DFT results

Sc2In3AlN6 (C2/m) by GGA-PBEsol → enthalpy of formation -0.74 eV per atom
As4 Au2 Ba3 Cd2 (P-3m1, #164), using the Ba3Au2Zn2As4 cell parameters by GGA-PBEsol (remark: without LO-TO splitting) → top zone-centre optical mode 179 cm-1
Au1 Cl6 Cs1 (R-3, #148) by r2SCAN+D3(BJ)-ATM → enthalpy of formation -0.84 eV per atom
As4 Ga4 In1 P1 (R3m, #160), biaxially strained by -0.75% in the (0001) plane by DD-RSH-CAM → calculated band-gap energy 0.93 eV